First-principles data

1. an isolated pair of neutral Ne and Hf atoms, lowest electronic state found, relative to the separate atoms: scalar-relativistic Hartree-Fock (remark: not checked against measurements; lacks spin-orbit coupling, which matters here) interaction energy (2.4 Å apart) 0.667 eV, interaction energy (2.6 Å apart) 0.460 eV, interaction energy (2.8 Å apart) 0.318 eV, interaction energy (3 Å apart) 0.217 eV, interaction energy (3.25 Å apart) 0.131 eV
2. pair of neutral Pd and Xe atoms in vacuum, ΔE = E_pair − ΣE_atom, lowest electronic state identified: scalar-relativistic MP2 (remark: not checked against measurements) interaction energy (1 Å apart) 281.1 eV, interaction energy (1.1 Å apart) 177.8 eV, interaction energy (1.2 Å apart) 112.8 eV, interaction energy (1.3 Å apart) 71.84 eV, interaction energy (1.4 Å apart) 45.91 eV, interaction energy (1.5 Å apart) 29.25 eV
3. pair of neutral Co and Tc atoms in vacuum, ΔE = E_pair − ΣE_atom, lowest electronic state identified: scalar-relativistic MP2 (remark: not checked against measurements; less sure, as one determinant describes the pair poorly; far from CCSD(T), as second order isn't enough) interaction energy (1.2 Å apart) 31.27 eV, interaction energy (1.5 Å apart) 1.383 eV, interaction energy (1.8 Å apart) -5.986 eV
4. pair of neutral V and Ir atoms in vacuum, ΔE = E_pair − ΣE_atom, lowest electronic state identified: scalar-relativistic PBE0 (remark: not checked against measurements; lacks spin-orbit coupling, which matters here) interaction energy (1.6 Å apart) 0.734 eV, interaction energy (1.8 Å apart) -2.886 eV
5. an isolated pair of neutral Ga and Cs atoms, lowest electronic state found, relative to the separate atoms: scalar-relativistic LDA (remark: not checked against measurements) interaction energy (0.3 Å apart) 10039.3 eV, interaction energy (0.35 Å apart) 6782.9 eV, interaction energy (0.4 Å apart) 4749.4 eV, interaction energy (0.45 Å apart) 3336.4 eV, interaction energy (0.5 Å apart) 2403.9 eV, interaction energy (0.6 Å apart) 1348.0 eV
6. pair of neutral V and Sr atoms in vacuum, ΔE = E_pair − ΣE_atom, lowest electronic state identified: scalar-relativistic MP2 (remark: not checked against measurements) interaction energy (0.8 Å apart) 313.8 eV, interaction energy (0.9 Å apart) 192.6 eV, interaction energy (1 Å apart) 123.1 eV, interaction energy (1.1 Å apart) 78.85 eV, interaction energy (1.2 Å apart) 50.83 eV, interaction energy (1.4 Å apart) 21.77 eV
7. pair of neutral Ru and Ag atoms in vacuum, ΔE = E_pair − ΣE_atom, lowest electronic state identified: scalar-relativistic CCSD(T) (remark: not checked against measurements) interaction energy (0.4 Å apart) 5648.8 eV, interaction energy (0.45 Å apart) 4026.6 eV, interaction energy (0.6 Å apart) 1699.0 eV, interaction energy (0.7 Å apart) 983.6 eV, interaction energy (0.8 Å apart) 567.5 eV, interaction energy (0.9 Å apart) 337.7 eV
8. pair of neutral Zn and Sr atoms in vacuum, ΔE = E_pair − ΣE_atom, lowest electronic state identified: scalar-relativistic ωB97M-V (remark: not checked against measurements) interaction energy (3.25 Å apart) 0.125 eV, interaction energy (3.5 Å apart) 0.015 eV
9. an isolated pair of neutral Ni and Hg atoms, lowest electronic state found, relative to the separate atoms: scalar-relativistic ωB97M-V (remark: not checked against measurements) interaction energy (0.8 Å apart) 465.0 eV, interaction energy (0.9 Å apart) 284.5 eV, interaction energy (1 Å apart) 179.3 eV, interaction energy (1.1 Å apart) 115.2 eV, interaction energy (1.2 Å apart) 74.66 eV, interaction energy (1.3 Å apart) 48.30 eV
10. pair of neutral Mn and Y atoms in vacuum, ΔE = E_pair − ΣE_atom, lowest electronic state identified: scalar-relativistic PBE0 (remark: not checked against measurements) interaction energy (0.6 Å apart) 904.7 eV, interaction energy (0.7 Å apart) 527.5 eV, interaction energy (0.8 Å apart) 300.0 eV, interaction energy (0.9 Å apart) 173.5 eV, interaction energy (1 Å apart) 103.0 eV, interaction energy (1.1 Å apart) 62.30 eV
11. an isolated pair of neutral Al and Os atoms, lowest electronic state found, relative to the separate atoms: scalar-relativistic r2SCAN (remark: not checked against measurements) interaction energy (0.25 Å apart) 9277.1 eV, interaction energy (0.3 Å apart) 5910.3 eV, interaction energy (0.35 Å apart) 3962.0 eV, interaction energy (0.4 Å apart) 2760.5 eV, interaction energy (0.45 Å apart) 1967.9 eV, interaction energy (0.5 Å apart) 1422.2 eV
12. isolated neutral Ge–Ge atom pair, ΔE = E_pair − ΣE_atom, lowest electronic state identified: scalar-relativistic MP2 (remark: not checked against measurements) interaction energy (1.3 Å apart) 23.78 eV, interaction energy (1.4 Å apart) 14.23 eV, interaction energy (1.5 Å apart) 7.965 eV, interaction energy (1.6 Å apart) 3.869 eV, interaction energy (1.8 Å apart) -0.414 eV, interaction energy (2 Å apart) -2.100 eV
13. pair of neutral Cd and Lu atoms in vacuum, ΔE = E_pair − ΣE_atom, lowest electronic state identified: scalar-relativistic Hartree-Fock (remark: not checked against measurements) interaction energy (0.4 Å apart) 7662.7 eV, interaction energy (0.45 Å apart) 5292.5 eV, interaction energy (0.5 Å apart) 3721.2 eV, interaction energy (0.6 Å apart) 1992.5 eV, interaction energy (0.7 Å apart) 1137.8 eV, interaction energy (0.8 Å apart) 666.2 eV
14. an isolated pair of neutral As and Sb atoms, lowest electronic state found, relative to the separate atoms: scalar-relativistic LDA (remark: not checked against measurements) interaction energy (0.7 Å apart) 813.0 eV, interaction energy (0.8 Å apart) 495.1 eV, interaction energy (0.9 Å apart) 300.9 eV, interaction energy (1 Å apart) 185.5 eV, interaction energy (1.1 Å apart) 116.8 eV, interaction energy (1.2 Å apart) 74.67 eV
15. pair of neutral O and Fe atoms in vacuum, ΔE = E_pair − ΣE_atom, lowest electronic state identified: scalar-relativistic ωB97M-V (remark: not checked against measurements) interaction energy (0.125 Å apart) 10139.5 eV, interaction energy (0.15 Å apart) 7351.5 eV, interaction energy (0.2 Å apart) 4180.3 eV, interaction energy (0.25 Å apart) 2581.0 eV, interaction energy (0.3 Å apart) 1708.7 eV, interaction energy (0.35 Å apart) 1191.3 eV
16. pair of neutral As and Pd atoms in vacuum, ΔE = E_pair − ΣE_atom, lowest electronic state identified: scalar-relativistic PBE0 (remark: not checked against measurements) interaction energy (0.7 Å apart) 704.9 eV, interaction energy (0.8 Å apart) 434.1 eV, interaction energy (0.9 Å apart) 272.6 eV, interaction energy (1 Å apart) 169.9 eV, interaction energy (1.1 Å apart) 104.0 eV, interaction energy (1.2 Å apart) 63.58 eV